Calculated properties

Task: estimate the GGA-PBEsol result for the (112̄0) surface plane of CoPd₄Ni₃ (space group P3m1) (6.6 Å thick).
Answer: mean distance to the nearest neighbour 2.446 Å, distance between the film's outermost nuclei 5.415 Å and shortest distance between two atoms 2.275 Å

Q: What does r²SCAN give for the (100) surface of HfIr2In (space group I4/mmm) (6.4 Å film)?
A: The mean distance to the nearest neighbour is 2.723 Å, the distance between the film's outermost nuclei is 5.265 Å and the shortest distance between two atoms is 2.644 Å.

Task: estimate the r²SCAN result for the (101) surface plane of Y₅RhPd₄ (space group P4/mmm) (10.1 Å thick).
Answer: mean distance to the nearest neighbour 2.858 Å, distance between the film's outermost nuclei 9.273 Å and shortest distance between two atoms 2.654 Å

Task: estimate the GGA-PBEsol result for a (10-10) film of K2AlF6 (about 10 Å thick (on the ordered crystal's own axes), with Rb for the outermost K).
Answer: mean distance to the nearest neighbour 2.018 Å, height between the outermost atoms 8.019 Å and distance from a replaced site to the nearest atom of the rest of the film 2.763 Å

Task: estimate the GGA-PBEsol result for a (010) slab of La₂C₂O (ca. 9 Å thick, in the ordered crystal's own setting, outermost C sites occupied by Si).
Answer: mean distance to the nearest neighbour 2.053 Å, height between the outermost atoms 8.544 Å and distance from a replaced site to the nearest atom of the rest of the film 1.755 Å

Q: What does r²SCAN give for the (100) surface plane of YTi₂Ir₂ (space group I4/mmm) (8.4 Å thick)?
A: The mean distance to the nearest neighbour is 2.536 Å, the distance between the film's outermost nuclei is 6.348 Å and the shortest distance between two atoms is 2.366 Å.

Q: What does r²SCAN give for the (110) surface plane of IrRhGe₄ (space group I4₁/amd) (4.2 Å thick)?
A: The mean distance to the nearest neighbour is 2.465 Å, the distance between the film's outermost nuclei is 2.225 Å and the shortest distance between two atoms is 2.426 Å.

Task: estimate the r²SCAN result for the (110) surface plane of ordered NbW₀.₅Mo₀.₅ (space group Fm3̄m) (9.0 Å thick).
Answer: mean distance to the nearest neighbour 2.732 Å, distance between the film's outermost nuclei 6.759 Å and shortest distance between two atoms 2.719 Å

Task: estimate the r²SCAN result for the (100) surface plane of YZn₂Ga₂ (space group P4/nmm) (6.1 Å thick).
Answer: mean distance to the nearest neighbour 2.585 Å, distance between the film's outermost nuclei 4.936 Å and shortest distance between two atoms 2.374 Å

Q: What does r²SCAN give for the (112̄0) surface plane of V₂CSn MAX phase (7.7 Å thick)?
A: The mean distance to the nearest neighbour is 2.185 Å, the distance between the film's outermost nuclei is 6.689 Å and the shortest distance between two atoms is 1.928 Å.

Task: estimate the r²SCAN result for the (101) surface of Ir8Pt (space group I4/mmm) (13.9 Å film).
Answer: mean distance to the nearest neighbour 2.628 Å, distance between the film's outermost nuclei 12.38 Å and shortest distance between two atoms 2.561 Å

Q: What does HSE give for the (110) surface of YScIn2N4 (space group P4mm) (7.0 Å film)?
A: The mean distance to the nearest neighbour is 2.246 Å, the distance between the film's outermost nuclei is 4.816 Å and the shortest distance between two atoms is 2.174 Å.